First-principles data

ScCdIn2 intermetallic in P4/mmm, (1 1 0) surface plane
functional: r2SCAN+rVV10
surface energy: 1.27 J m⁻²

iridium germanide (Ir3Ge) in I4/mcm, (1 0 3) surface plane
functional: r²SCAN
surface energy: 2.37 J m⁻²

magnesium hafnium nitride (MgHf2N3) in Pnma, (1 0 2) surface plane
functional: r²SCAN
surface energy: 1.66 J m⁻²

lithium barium nitride (LiBaN) in P4_2/mmc, (1 0 1) surface plane
functional: r²SCAN
surface energy: 0.57 J m⁻²

alpha-Hg3S2Cl2 in I213, (110) surface
functional: r2SCAN+rVV10
surface energy: 0.49 J m⁻²

manganese iron boride (Mn2FeB2) in P4/mbm, (2 2 1) surface plane
functional: r²SCAN
surface energy: 2.90 J m⁻²

monoclinic Cu2GeS3, (0 0 1) surface plane
functional: r2SCAN+rVV10
remark: may be polar
surface energy: 0.56 J m⁻²

Y3Ru intermetallic in Pnma, (0 3 1) surface plane
functional: r²SCAN
surface energy: 1.05 J m⁻²

As2S5 in Fdd2, (0 0 1) surface plane
functional: r2SCAN+rVV10
remark: may be polar
surface energy: 0.29 J m⁻²

AgAsO3 in R-3, (11-23) surface
functional: r²SCAN
surface energy: 0.53 J m⁻²

Ti3NbAl2 intermetallic in P-3m1, (02-21) surface plane
functional: PBEsol
surface energy: 2.42 J m⁻²

spinel MnCr2S4 in Fd-3m, (311) surface
functional: r²SCAN
surface energy: 1.01 J m⁻²

Ti3MoRh intermetallic in Cmcm, (0 1 0) surface plane
functional: r²SCAN
surface energy: 1.83 J m⁻²

cobalt silicide (Co3Si) in P6_3/mmc, (30-31) surface plane, nonmagnetic calculation
functional: PBEsol
surface energy: 2.74 J m⁻²

calcium tin selenide (Ca3SnSe4) in P4/mmm, (1 1 2) surface plane
functional: r2SCAN+rVV10
surface energy: 0.61 J m⁻²

HgCd2Se2S in Cmc2_1, (3 1 0) surface plane
functional: r2SCAN+rVV10
surface energy: 0.40 J m⁻²

gallium bismuth antimonide (Ga2BiSb) in I-42d, (1 0 1) surface plane
functional: r2SCAN+rVV10
surface energy: 0.70 J m⁻²

Pt5InSi in P4/mmm, (112) surface
functional: PBEsol
surface energy: 1.74 J m⁻²

ordered CdTe0.8Se0.2 in P3m1, (10-10) surface plane
functional: r2SCAN+rVV10
surface energy: 0.33 J m⁻²

scandium titanium oxide (Sc3TiO6) in R-3, (0001) surface plane
functional: r²SCAN
surface energy: 1.34 J m⁻²

α-MnTe in P63/mmc, (11-22) surface
functional: r²SCAN
remark: may be polar
surface energy: 0.71 J m⁻²

Ge4As2Te7 in R-3m, (0001) surface plane
functional: r2SCAN+rVV10
surface energy: 0.17 J m⁻²

Au2RhIn intermetallic in P4/mmm, (1 1 0) surface plane
functional: r²SCAN
surface energy: 1.04 J m⁻²

RbCu2I3 in Cmcm, (201) surface
functional: r2SCAN+rVV10
surface energy: 0.21 J m⁻²

zirconium tungsten oxide (ZrWO4) in I4_1/amd, (1 1 1) surface plane
functional: r²SCAN
surface energy: 1.29 J m⁻²

Sc5SiTe5 in C2/m, (101) surface
functional: r2SCAN+rVV10
surface energy: 0.64 J m⁻²

CuSbTe in Pbcn, (0 0 1) surface plane
functional: r²SCAN
surface energy: 0.35 J m⁻²

HfCuGa in P63/mmc, (0001) surface
functional: r²SCAN
surface energy: 1.93 J m⁻²

Hf3Ni7 intermetallic in P-1, (1 -1 0) surface plane, nonmagnetic calculation
functional: r²SCAN
surface energy: 2.37 J m⁻²

ZrCuSn intermetallic in Pnma, (0 1 0) surface plane
functional: r²SCAN
surface energy: 1.53 J m⁻²

Co5Ir3 intermetallic in C2/c, (1 1 0) surface plane
functional: r²SCAN
surface energy: 2.57 J m⁻²

ordered Hf1.5Zr0.5C in R-3m, (01-15) surface plane
functional: r²SCAN
surface energy: 2.07 J m⁻²